[an independent-particle absorption spectrum (r2SCAN+rVV10, shifted to HSE06's gap)] trigonal AsH₆LiO₆ (P3, trigonal), gap: HSE06, wavelength: 589, thickness: 500: Abbe number = 73.5
[an independent-particle absorption spectrum (r2SCAN, shifted to HSE06's gap)] trigonal Cs₃Mo₂O₈Tl (P-3m1, trigonal), gap: HSE06, wavelength: 589, thickness: 500: Abbe number = 32.6
[an independent-particle absorption spectrum (r2SCAN, shifted to HSE06's gap)] orthorhombic BeCO₃ (Ama2, orthorhombic), gap: HSE06, wavelength: 589, thickness: 500: Abbe number = 73.5
[an independent-particle absorption spectrum (r2SCAN+U, shifted to HSE06's gap)] orthorhombic F₃MnNa (Fddd, orthorhombic), gap: HSE06, wavelength: 589, thickness: 500: Abbe number = 74.4